Simulation summary

[DFT (LDA)] InAlO3 (R32): mean electron effective mass = 0.28 electron masses
[HSE06@PBE] 8H-ZnS (P63mc): calculated band gap = 3.4 eV [expt.: band gap 3.83 eV (8H)]